ωB97X-D3(BJ) predicts that the product complex of the vapor-phase ligand redistribution TaF5 + Ga(CH3)3 → Ta(CH3)F4 + Ga(CH3)2F (total electron spin 0) has a ΔS with respect to the free reactants at 298 K and 1 bar of -166.3 J/(mol K), a fluorine–gallium interatomic distance for the additional bond joining the reactants of 2.00 Å, a Mayer bond order of the additional F–Ga bond between the two reactants of 0.37 and a sum of Hirshfeld charges on the atoms of the first reactant of -0.20 e.
ωB97X-D3(BJ) gives the reactant complex of the gas-phase protolysis Mo(N(CH3)2)4 + HCOOH → Mo(N(CH3)2)3(HCOO) + HN(CH3)2 (singlet) a ΔS with respect to the free reactants at 298 K and 1 bar of -155.9 J/(mol K) and a sum of Hirshfeld charges on the atoms of the first reactant of 0.12 e.
ωB97X-D3(BJ) gives the reactant complex of the gas-phase protolysis MoCp2Cl2 + HCl → MoCpCl3 + CpH (total electron spin 0) a ΔS with respect to the free reactants at 298 K and 1 bar of -142.5 J/(mol K), a chlorine–hydrogen interatomic distance for the additional bond joining the reactants of 2.05 Å, a Mayer bond order of the additional Cl–H bond between the two reactants of 0.14 and a sum of Hirshfeld charges on the atoms of the first reactant of 0.10 e.
ωB97X-D3(BJ) predicts that the reactant complex of the gas-phase protolysis SiH(N(CH3)2)3 + HCOOH → Si(N(CH3)2)3(OCHO) + H2 (total electron spin 0) has a ΔS with respect to the free reactants at 298 K and 1 bar of -165.2 J/(mol K) and a sum of Hirshfeld charges on the atoms of the first reactant of 0.10 e.